First-principles data

atomistic model 2 of the all-amorphous SiO2-on-InGaZnO4 stack, O atom (bonded to 2 Si at 1.63 to 1.64 Å with an angle of 126°; 2.7 Å from the defect's centre; 1.1 Å into the amorphous SiO2 from the interface) at an O vacancy with added N (charge -1; 1.7 Å into the amorphous SiO2 from the interface) in a stack
functional: HSE06
remark: one small model of the interface
IAO atomic charge of oxygen in the electronic ground state: -0.94 e

Si4O5N2-on-silicon system with (001) substrate orientation, O atom (bonded to 2 Si at 1.61 to 1.68 Å with an angle of 119°; 3.2 Å from the defect's centre; 0.6 Å into the Si from the interface) at a Si dangling bond (backed by three Si, a model of the Pb1 centre) with P in place of the Si (charge 0; 0.9 Å into the Si from the interface) in a stack
functional: HSE06
remark: one small model of the interface
IAO atomic charge of oxygen in the electronic ground state: -0.89 e

bilayer of a-Al2O3 on top of a-InGa3Zn2O8, added O atom (bonded to 1 Ga at 1.90 Å, 1 Zn at 2.04 Å and 2 In at 2.25 to 2.29 Å; 6.5 Å into the amorphous InGa3Zn2O8 from the interface) at interstitial O (charge -2; 6.5 Å into the amorphous InGa3Zn2O8 from the interface) in a stack
functional: HSE06
remark: one small model of the interface; includes a wider rearrangement of the stack; atoms move off their sites
IAO atomic charge of oxygen in the electronic ground state: -0.91 e

Hf0.5Zr0.5O2/SiO2 bilayer on (001) silicon, O atom (bonded to 1 Si at 1.61 Å and 1 Zr at 1.98 Å with an angle of 145°; 4.9 Å from the defect's centre; 0.4 Å into the amorphous SiO2 from the SiO2/Hf0.5Zr0.5O2 interface nearest the channel's lower face) at interstitial H (charge -1; 2.2 Å into the amorphous SiO2 from the SiO2/Hf0.5Zr0.5O2 interface nearest the channel's lower face) in a stack
functional: HSE06
remark: one small model of the interface
IAO atomic charge of oxygen in the electronic ground state: -0.87 e